rev-vdW-DF2 gives Ge3SO6 (Cmcm) (at 1 GPa) a volume per atom of 14.5 Å3/atom.

SevenNet-l3i5 (machine-learned potential) gives Zn2CdMg3O6 (P3m1) (+0.5% uniaxial strain along [11-20]) a volume per atom of 13.1 Å3/atom.

PBE gives V4MgGe11 (P4mm) a volume per atom of 17.2 Å3/atom.

rigid-ion Morse (force field) gives Ti3ZrO8 (Cm) a volume per atom of 12.9 Å3/atom.